We ran PBEsol+SOC on Sn2ZrS3Te3 (P3m1) and found that its calculated bandgap is 0.00 eV.

We ran HSE06 on Cu2In2Te3S (C2) (+0.8% uniaxial strain along [001]) and found that its calculated bandgap is 1.02 eV.